We ran HSE06 hybrid DFT on Cu2Ca3O5 [#71] and found that its electronic permittivity is 4.43, its refractive index is 2.10, its birefringence is 0.351, its reflectance below the gap is 0.126 and its electronic polarisability is 15.4 Å³ per formula unit.
We ran r2SCAN meta-GGA on NaKSi2O5 [#14] and found that its electronic permittivity is 2.40, its ionic permittivity is 3.92, its refractive index is 1.55, its birefringence is 0.008, its reflectance below the gap is 0.046 and its electronic polarisability is 9.24 Å³ per formula unit.
When Li3Ga(BO3)2 [P-1] is calculated with HSE06 hybrid DFT, the electronic permittivity is 2.60, the refractive index is 1.61, the birefringence is 0.078, the reflectance below the gap is 0.055 and the electronic polarisability is 9.66 Å³ per formula unit.
We ran r2SCAN and r2SCAN+rVV10 on AsOF [P21] and found that its electronic permittivity is 2.88, its ionic permittivity is 2.27, its refractive index is 1.70, its birefringence is 0.156, its reflectance below the gap is 0.067 and its electronic polarisability is 4.40 Å³ per formula unit.
When DyAgSe2 [P212121] is calculated with HSE06 hybrid DFT, the electronic permittivity is 7.27, the refractive index is 2.70, the birefringence is 0.118, the reflectance below the gap is 0.210 and the electronic polarisability is 16.0 Å³ per formula unit.
When ScCo3Sr6O12 [#1] is calculated with HSE06 hybrid DFT, the electronic permittivity is 4.32, the refractive index is 2.08, the birefringence is 0.253, the reflectance below the gap is 0.123 and the electronic polarisability is 35.4 Å³ per formula unit.
We ran HSE06 hybrid DFT on LaTaS4 [I41/amd] and found that its electronic permittivity is 5.43, its refractive index is 2.33, its birefringence is 0.240, its reflectance below the gap is 0.160 and its electronic polarisability is 24.0 Å³ per formula unit.
We ran r2SCAN and r2SCAN+rVV10 on Ba4P2O [#107] and found that its electronic permittivity is 7.32, its refractive index is 2.71, its birefringence is 0.045, its reflectance below the gap is 0.212, its electronic polarisability is 35.5 Å³ per formula unit and its highest polar longitudinal frequency is 324 cm-1.
We ran r2SCAN+U and HSE06 on VZrCa2O6 [#14] and found that its electronic permittivity is 4.73, its ionic permittivity is 57.6, its refractive index is 2.17, its birefringence is 0.055, its reflectance below the gap is 0.137 and its electronic polarisability is 15.7 Å³ per formula unit.
We ran HSE06 hybrid DFT on VMg3O4 [#13] and found that its electronic permittivity is 3.47, its refractive index is 1.86, its birefringence is 0.064, its reflectance below the gap is 0.091 and its electronic polarisability is 8.18 Å³ per formula unit.
When PtCaF5 [#15] is calculated with HSE06 hybrid DFT, the electronic permittivity is 2.72, the refractive index is 1.65, the birefringence is 0.341, the reflectance below the gap is 0.060 and the electronic polarisability is 9.68 Å³ per formula unit.
We ran r2SCAN meta-GGA on Zn2GeSiN4 [I-4] and found that its electronic permittivity is 5.17, its ionic permittivity is 4.43, its refractive index is 2.27, its birefringence is 0.009, its reflectance below the gap is 0.151 and its electronic polarisability is 11.9 Å³ per formula unit.
We ran HSE06 hybrid DFT on CuLaS2 [#14] and found that its electronic permittivity is 7.24, its refractive index is 2.69, its birefringence is 0.089, its reflectance below the gap is 0.210 and its electronic polarisability is 13.4 Å³ per formula unit.
We ran r2SCAN+U and HSE06 on inverse weberite MnVF5·2H2O and found that its electronic permittivity is 2.21, its ionic permittivity is 4.16, its refractive index is 1.49, its birefringence is 0.010, its reflectance below the gap is 0.038 and its electronic polarisability is 9.42 Å³ per formula unit.
When V5CuK4O15Cl [#75] is calculated with HSE06 hybrid DFT, the electronic permittivity is 3.23, the refractive index is 1.80, the birefringence is 0.229, the reflectance below the gap is 0.081 and the electronic polarisability is 43.5 Å³ per formula unit.
We ran r2SCAN and r2SCAN+rVV10 on BiGaAl2Se6 [C2/c] and found that its electronic permittivity is 6.30, its ionic permittivity is 6.51, its refractive index is 2.51, its birefringence is 0.482, its reflectance below the gap is 0.185 and its electronic polarisability is 43.1 Å³ per formula unit.